{"formula": "fcc Cu (100)/sulvanite-type Cu3VSe4 (100) Schottky contact", "xc": "r2SCAN+rVV10 with HSE06 band edges", "remark": "this method failed a lab check: a barrier's change between two metals on one substrate", "Schottky barrier to the conduction band [eV]": 0.473, "Schottky barrier to the valence band [eV]": 1.22}